Calculated properties

According to rev-vdW-DF2, Ru(PF2)(PF3) adsorbed on Ru(0001) has a q_Bader(ads) of -0.13 e, a ΔΦ upon adsorption (1 adsorbate per 1.02 nm²) of 0.05 eV and an ω_max of the adsorbate (harmonic) of 811 cm-1.
At the rev-vdW-DF2 level, hydrogen adatom on CO-precovered iridium (111) (5.8 × 10¹⁴ CO per cm²) (1.03 nm² cell) shows a q_Bader(ads) of -0.07 e, an adsorption-induced work function shift Δφ of 0.00 eV and an ω_max of the adsorbate (harmonic) of 2104 cm-1.